| Compound | Space group | Case | Method | Remark | Result |
|---|---|---|---|---|---|
| Ti1−xRex (x = 0.5) | P63/mmc, No. 194 | random alloy | r²SCAN | The cell didn't keep the structure that is given, since the atoms of one kind of site moved 0.41 Å together, its atoms lie 0.37 Å (rms) from their sites and it was strained by 11%, so its values are those of a distorted form | heat of mixing -342.2 meV/atom; interaction parameter Ω -1.369 eV per shared site; density 12.75 g/cc; excess volume relative to Vegard's law -2.6 % |
| La2NCl3(011) slab | Ibam, No. 72 | terminated by La over Cl | r²SCAN | - | Δz of surface La (positive away from the slab center) -0.51 Å |
| ZnMn2S4(100) slab | Fd-3m, No. 227 | terminated by Zn over Mn2S2 and, on the other side, terminated by Mn2S2 over 2 S | r²SCAN | - | average surface energy 0.45 J/m²; half the trace of the mean surface stress tensor (tensile positive) 2.0 N/m |
| potassium heptafluoroprotactinate(V) | C2/c, No. 15 | (10-1) surface plane, terminated by F over K, from the bulk band edges | HSE06 | - | ionization potential (IP) 9.5 eV |
| Ag2Ga2Te3Se | C2 | (110) surface, ending in Se over Ga, from the bulk band edges | r2SCAN+rVV10 | - | ionization potential (IP) 5.4 eV |
| PdAg2S | Cmcm | (110) surface, ending in Ag over S, Ag and 2 Pd | r²SCAN | - | Δz of surface Ag (positive away from the slab center) -0.36 Å |
| BaAl4O7(001) slab | C2/c, No. 15 | terminated by O over O and Al2O | r²SCAN | - | Δz of surface O (positive away from the slab center) -0.26 Å |
| Ba2Si5N8 | Pmn21, No. 31 | aluminum on the silicon site, Wyckoff 4b, (x, y, z) = (0.25, 0.66, 0.19) | r2SCAN with HSE06 band edges | - | (0/1-) CTL above the VBM 1.00 eV; (0/1-) CTL below the CBM 3.13 eV |
| tungstenite (tungsten(IV) sulfide) | P63/mmc, No. 194 | silicon on the sulfur site | HSE06 | - | zero-phonon line (ZPL) for hole capture at q = -2 1.35 eV; reorganization energy for hole capture by the q = -2 defect 0.16 eV; mean phonon energy Eph for capture of a hole by the -2 charge state 39 meV; S (Huang–Rhys, lower bound) for h⁺ capture at q = -2 4.2; classical barrier for nonradiative hole capture in charge state -2 2.15 eV; photoluminescence peak energy for radiative recombination of a valence-band hole with the defect in charge state -2 1.19 eV |
| bismuth tungsten oxide(100) slab | Aea2, No. 41 | terminated by half a layer of O over O, Bi, W, Bi, O and 4 O, from the bulk band edges | r²SCAN | - | electron affinity (EA) 4.5 eV |
| ceria (ceric oxide) | - | vacancy on the cerium sublattice | r2SCAN with HSE06 band edges | - | number of unpaired spins in charge state +4 0.00; number of unpaired spins in charge state +3 1; number of unpaired spins in charge state +1 1; number of unpaired spins in charge state 0 2; number of unpaired spins in charge state -1 1; number of unpaired spins in charge state -2 0.00 |
| ordered Cd0.75Zn0.25O(110) slab | Pmn21, No. 31 | terminated by Cd over O and Cd, from the bulk band edges | r²SCAN | - | electron affinity (EA) 5.4 eV |